DFT results

Within r2SCAN+rVV10, BiTe2O5Br (P4/mmm) is found to have an enthalpy of formation of -1.0 eV per atom.
Within r2SCAN+rVV10, BaCr₂P₂ (I4/mmm) is found to have a volume of 20 A^3/atom.
As₂Li₂Pt (P2₁/c) was studied in HSE06 hybrid DFT, where its theoretical bandgap equals 0.2 eV.
Within PBE0, F₄IK (I4/mcm) is found to have a volume of 20 A^3/atom.